Simulation summary

Calculations on LaTaN3 [Cm] with r2SCAN (remark: signs depend on the cell's orientation) yield a piezoelectric stress coefficient e11 of 3.99 C/m2, a piezoelectric stress coefficient e12 of 1.59 C/m2, a piezoelectric stress coefficient e13 of 1.34 C/m2, a piezoelectric stress coefficient e15 of 0.17 C/m2, a piezoelectric stress coefficient e24 of -0.10 C/m2 and a piezoelectric stress coefficient e26 of 0.63 C/m2.